First-principles data

GGA-PBEsol run on yttrium monosilicide (Cmcm, orthorhombic), antisite disorder, LRO parameter 0.75, ordered = 1, random = 0 (remark: the lattice partly rebuilt itself on relaxing; a cell changed shape, which a film might not allow) finished: mass density = 4.46 g/cm³, relative volume difference from the pristine crystal with the same number of sites (uncertain by 0.5 percentage points or more) = 3.5 %
r2SCAN+rVV10 run on HfO₂:(Sr,Nb) in the polar Pca2₁ phase, on 6.25% and 12.5% of cation sites respectively, stress-free, Hf₂₆Nb₄Sr₂O₆₄ SQS supercell, one configuration finished: ρ = 9.589 g/cm³, ω_eff of the polar phonons = 285 cm^-1
rev-vdW-DF2 run on solid Fe(C5H4I)(C5H5) (C5H4I has SMILES Ic1cc[cH-]c1), molecular crystal, space group Pc, 4 formula units per primitive cell finished: mass density = 2.264 g/cm³, lattice parameter along the unique axis = 9.660 Å, lowest optical phonon frequency at Γ = 24 cm^-1
GGA-PBEsol run on nickel monosilicide (Pnma, orthorhombic), randomly placed Ag atoms on Ni sites, c = 12.0/100 per lattice site, or 24% relative to Ni sites only finished: mass density = 6.33 g/cm³, relative volume difference from the pristine crystal with the same number of sites (uncertain by 0.5 percentage points or more) = 9.2 %
r2SCAN+rVV10 run on tetragonal (P42/nmc) HfO2 with Lu on 6.25% of the cation sites and compensating vacancies on 1.56% of the O sites, clamped to the polar phase's (111) plane at +2% biaxial strain, in its own lowest orientation, one quasi-random Hf30Lu2O63 cell (remark: the tetragonal cell is distorted, and is tetragonal only on average) finished: ρ = 10.357 g/cm³, ω_eff of the polar phonons = 253 cm^-1
GGA-PBEsol run on structurally amorphous Ru₅₄W₃₆N₁₀, quenched from the melt (remark: not fully relaxed; a learned potential made the glass) finished: ρ = 14.7 g/cm³
GGA-PBEsol run on iridium (Fm3̄m, cubic), randomly placed Hf atoms on Ir sites, 2.9 defects per 100 lattice sites finished: mass density = 22.4 g/cm³, relative volume difference from the pristine crystal with the same number of sites (uncertain by 0.5 percentage points or more) = 0.9 %
rev-vdW-DF2 run on solid Ru(C10H16)(cod) (C10H16 has SMILES C=C[CH-]CCC(C)=C([CH2-])C), molecular crystal, space group Pbca, 8 formula units per primitive cell finished: mass density = 1.563 g/cm³, minimum cell length = 8.748 Å, intermediate unit cell dimension = 14.166 Å, longest lattice parameter = 23.697 Å